crystal, space group, system, functional, remark, result
orthorhombic Fr2ZnSe2, "Ibam, #72", "Ga atom occupying a Zn lattice site (GaZn), on 1 of 6 sublattice sites", DFT-PBEsol, "doubtful: the moment doesn't fit the electron count, so bands are partly filled on this k-mesh", total spin magnetic moment of the cell 0.889 μ_B; maximum atom-resolved spin moment 0.181 μ_B
trigonal RbIrPoO6, "P312, #149", "neutral interstitial Po (Po_i), 27 atoms/cell", DFT-r2SCAN, -, total spin magnetic moment of the cell 2 μ_B; maximum atom-resolved spin moment 0.385 μ_B
LiH2SeI, Pmma, "neutral I vacancy, 40-atom cell", DFT-r2SCAN, -, total spin magnetic moment of the cell 1 μ_B; maximum atom-resolved spin moment 0.064 μ_B
rhombohedral LiFePb2O6, "R3, #146", "neutral Pb monovacancy (VPb) (site 2 of 2), 40 atoms/cell", DFT-HSE06, -, total spin magnetic moment of the cell 8 μ_B; maximum atom-resolved spin moment 1.948 μ_B
HP-clinoenstatite MgSiO3, -, "As atom occupying a Si lattice site (AsSi), on 1 of 8 sublattice sites", DFT-PBEsol, -, total spin magnetic moment of the cell 1 μ_B; maximum atom-resolved spin moment 0.239 μ_B
YAlO3, Pnma, "P substituting for O (4-fold site), 4.17% P", PBEsol+SOC, -, total spin magnetic moment of the cell 1 μ_B; maximum atom-resolved spin moment 0.298 μ_B; magnitude of the largest atomic orbital magnetic moment 0.004 μ_B
orthorhombic Zn3V2O8, "Cmce, #64", "Co atom occupying a vanadium lattice site (Co_V), on 1 of 4 sublattice sites", DFT-PBEsol, -, total spin magnetic moment of the cell 4 μ_B; maximum atom-resolved spin moment 2.268 μ_B
tetragonal CaWO4, "I41/a, #88", "Zr atom occupying a Ca lattice site (ZrCa), 25% Zr doping", DFT-PBEsol, "doubtful: the moment doesn't fit the electron count, so bands are partly filled on this k-mesh", total spin magnetic moment of the cell 1.109 μ_B; maximum atom-resolved spin moment 0.404 μ_B
pyrochlore Ca2Ta2O7, -, "P atom occupying an O lattice site (PO) (next to 2 Ta), on 1 of 28 sublattice sites", r²SCAN+D3(BJ)-ATM, -, total spin magnetic moment of the cell 1 μ_B; maximum atom-resolved spin moment 0.453 μ_B
Ruddlesden-Popper Ba2SnO4, I4/mmm, "Nb substituting for Sn, 1 in 5", DFT-PBEsol, doubtful, total spin magnetic moment of the cell 0.147 μ_B; maximum atom-resolved spin moment 0.040 μ_B
cubic CuBC4N4, "P-43m, #215", "Hf atom occupying a Cu lattice site (HfCu), on 1 of 4 sublattice sites", PBEsol+U, -, total spin magnetic moment of the cell 0.997 μ_B; maximum atom-resolved spin moment 0.349 μ_B
trigonal In2Al4P5Sb, "P3m1, #156", "neutral interstitial Al (Al_i), 36 atoms/cell", r²SCAN+D4, "doubtful: the moment doesn't fit the electron count, so bands are partly filled on this k-mesh", total spin magnetic moment of the cell 0.556 μ_B; maximum atom-resolved spin moment 0.051 μ_B
tetragonal Ba3Sn2O7, "I4/mmm, #139", "vanadium atom occupying a Sn lattice site, on 1 of 4 sublattice sites", DFT-r2SCAN, -, total spin magnetic moment of the cell 1 μ_B; maximum atom-resolved spin moment 0.833 μ_B
orthorhombic MgMn2O4, "Fddd, #70", "Ti atom occupying a Mn lattice site (TiMn), on 1 of 8 sublattice sites", DFT-r2SCAN, -, total spin magnetic moment of the cell 3 μ_B; maximum atom-resolved spin moment 4.189 μ_B
cubic BaZrO3, -, "Zn atom occupying a Zr lattice site (ZnZr), on 1 of 8 sublattice sites", DFT-PBEsol, doubtful, total spin magnetic moment of the cell 1.381 μ_B; maximum atom-resolved spin moment 0.152 μ_B
ZrO2, P42/nmc, "Gd substituting for Zr, 1 in 8", PBEsol+SOC, -, total spin magnetic moment of the cell 5.959 μ_B; maximum atom-resolved spin moment 6.612 μ_B; magnitude of the largest atomic orbital magnetic moment 0.027 μ_B
AgRhGeS4, Imma, "Sb substituting for S (next to 1 Ag, 1 Ge and 2 Rh), 1 in 16", r²SCAN+D3(BJ)-ATM, doubtful, total spin magnetic moment of the cell 0.165 μ_B; maximum atom-resolved spin moment 0.023 μ_B
rhombohedral Li4RuH6, "R-3c, #167", "neutral Li monovacancy (VLi) (8-fold site), 44 atoms/cell", r²SCAN+rVV10, -, total spin magnetic moment of the cell 1 μ_B; maximum atom-resolved spin moment 0.264 μ_B
orthorhombic Cu3PS2Se2, "Pmn21, #31", "Sb atom occupying a Se lattice site (SbSe) (site 1 of 2), on 1 of 8 sublattice sites", PBEsol+D3(BJ), "doubtful: the moment doesn't fit the electron count, so bands are partly filled on this k-mesh", total spin magnetic moment of the cell 0.738 μ_B; maximum atom-resolved spin moment 0.234 μ_B
monoclinic NaHf2VF11, "C2/m, #12", "neutral F monovacancy (v_F) (site 5 of 5), 30 atoms/cell", WC, -, total spin magnetic moment of the cell 7 μ_B; maximum atom-resolved spin moment 3.201 μ_B
cinnabar (HgS), "P3221, #154", "Cr atom occupying a Hg lattice site (CrHg), on 1 of 12 sublattice sites", rVV10, -, total spin magnetic moment of the cell 3.93 μ_B; maximum atom-resolved spin moment 3.274 μ_B
SnSi2Ge3, P63mc, "neutral Si vacancy (site 2 of 2), 36-atom cell", DFT-PBEsol, -, total spin magnetic moment of the cell 0.092 μ_B; maximum atom-resolved spin moment 0.005 μ_B
LaTaO4, Cmc21, "Gd substituting for Ta, 1 in 4", DFT-PBEsol, -, total spin magnetic moment of the cell 7 μ_B; maximum atom-resolved spin moment 6.737 μ_B
scrutinyite-type SnO2, -, "Cd atom occupying a Sn lattice site (CdSn), on 1 of 8 sublattice sites", BLYP, -, total spin magnetic moment of the cell 2 μ_B; maximum atom-resolved spin moment 0.259 μ_B
monoclinic RbCrSnSe4, "Pm, #6", "neutral Se monovacancy (VSe) (site 3 of 4), 28 atoms/cell", DFT-r2SCAN, -, total spin magnetic moment of the cell 12 μ_B; maximum atom-resolved spin moment 3.126 μ_B
montroydite (HgO), "Pnma, #62", "Au atom occupying a Hg lattice site (AuHg), on 1 of 16 sublattice sites", PBEsol+SOC, -, total spin magnetic moment of the cell 0.941 μ_B; maximum atom-resolved spin moment 0.340 μ_B; magnitude of the largest atomic orbital magnetic moment 0.076 μ_B
monoclinic VIn7Se8, "Cm, #8", dopants on mutually distant sites, r²SCAN+D3(BJ), -, total spin magnetic moment of the cell 4 μ_B; maximum atom-resolved spin moment 1.945 μ_B; defect–defect interaction energy (negative if attractive) -0.066 eV
tetragonal Cs2SnCl2I2, "I4/mmm, #139", "neutral Cl monovacancy (VCl), 35 atoms/cell", DFT-r2SCAN, -, total spin magnetic moment of the cell 0.998 μ_B; maximum atom-resolved spin moment 0.173 μ_B
ringwoodite (Mg2SiO4), -, "Mo atom occupying a Mg lattice site (MoMg), on 1 of 16 sublattice sites", SCAN, -, total spin magnetic moment of the cell 2 μ_B; maximum atom-resolved spin moment 1.729 μ_B
cubic YbNi4Au, "F-43m, #216", "neutral Yb monovacancy (VYb), 24 atoms/cell", mBEEF, doubtful; 4f moments left out, total spin magnetic moment of the cell 11.75 μ_B
In4Al3Sb7, Cm, "neutral In vacancy (site 1 of 4), 42-atom cell", DFT-r2SCAN, "doubtful: the moment doesn't fit the electron count, so bands are partly filled on this k-mesh", total spin magnetic moment of the cell 0.556 μ_B; maximum atom-resolved spin moment 0.092 μ_B
tetragonal scheelite BiVO4, -, "Ir atom occupying a vanadium lattice site (Ir_V), on 1 of 4 sublattice sites", DFT-r2SCAN, -, total spin magnetic moment of the cell 2 μ_B